Computed values

Crystal & Symmetry & System & Functional & Remark & Result \\
\hline
InGaZnO$_4$ & P2/m, No. 10 & Os$_{\mathrm{Ga}}$ center, Ga and Zn ordered in rows, charge +2, spin 1/2, about Cs symmetry, nucleus: In with 6 O at 2.15 to 2.28 Å, 3.72 Å from the atom with the most spin & r2SCAN on HSE06 geometries & - & quadrupole coupling eQVzz/h of ¹¹⁵In 192 MHz; net spin on the atom (in its Voronoi cell) 0.000 electrons \\
bixbyite In$_2$O$_3$ & - & nearest-neighbor N$_{\mathrm{O}}$–N$_{\mathrm{O}}$ pair, charge +1, spin 1/2, about C2 symmetry, nucleus: In with 4 O at 2.12 to 2.16 Å and 2 N at 2.22 Å, 2.22 Å from the atom with the most spin & HSE & - & quadrupole coupling eQVzz/h of ¹¹⁵In -86.5 MHz; field-gradient asymmetry η 0.24; net spin on the atom (in its Voronoi cell) 0.016 electrons; net s spin on the atom (in its PAW sphere) -0.017 electrons; net d spin on the atom (in its PAW sphere) 0.025 electrons \\
monoclinic HfO$_2$ & P2$_1$/c, No. 14 & nearest-neighbor In$_{\mathrm{Hf}}$–V$_{\mathrm{O}}$ pair, charge 0, spin 1/2, on the O site with 3 Hf at a mean 2.08 Å, about C1 symmetry, nucleus: In with 5 O at 2.12 to 2.32 Å, part of the defect and with the most spin & HSE & this charge is never the stable one & quadrupole coupling eQVzz/h of ¹¹⁵In -132 MHz; field-gradient asymmetry η 0.79; net spin on the atom (in its Voronoi cell) 0.330 electrons; net s spin on the atom (in its PAW sphere) 0.104 electrons; net p spin on the atom (in its PAW sphere) 0.060 electrons; net d spin on the atom (in its PAW sphere) 0.015 electrons \\